hybrid DFT (HSE06) gives Na₆BP(PO₄)₂ (Imm2, #44) a calculated VBM–CBM gap of 1.30 eV.